Computed values

Within r²SCAN, the (102) surface of AuZn2 intermetallic (Pnma, No. 62) (remark: perhaps lowered by a distortion) is found to have a surface energy of 0.78 J/m2.

Within r²SCAN, the (100) Ba3SrSc2Ta2O12 surface (P42/mcm, No. 132) is found to have a surface energy of 1.21 J/m2.

Within r²SCAN, the (130) surface of BaRu2O4 (barium ruthenium oxide) (Pmmn, No. 59) (remark: perhaps lowered by a distortion) is found to have a surface energy of 0.91 J/m2.

Within r²SCAN, the (001) surface of TbNiSi2 (Cmcm) (no spin) is found to have a surface energy of 1.50 J/m2.

Within r²SCAN, the (110) surface of YMgAu4 (F-43m) is found to have a surface energy of 0.82 J/m2.

The (0001) surface of YScZrB6 (P6mm) was studied in r²SCAN, where its surface energy equals 2.76 J/m2.

The (11-22) surface of Ba3CaMg5Bi6 (P31m) was studied in r²SCAN, where its surface energy equals 0.51 J/m2.

The (10-10) surface of GaAl3As4 (P63mc) was studied in r²SCAN, where its surface energy equals 0.69 J/m2.

Within r²SCAN, the (100) surface of Co6AlGe (cobalt aluminum germanide) (P4/mmm, No. 123) is found to have a surface energy of 1.96 J/m2.

the (001) Cu2SCl surface (P-4m2, No. 115) was studied in r²SCAN, where its surface energy equals 0.32 J/m2.

Within r2SCAN+rVV10, the (001) Ga3Te2Se surface (Cmcm, No. 63) is found to have a surface energy of 0.12 J/m2.

The (001) surface of Ba5Pd4Cu4 intermetallic (Pmma, No. 51) was studied in r2SCAN+rVV10, where its surface energy equals 0.43 J/m2.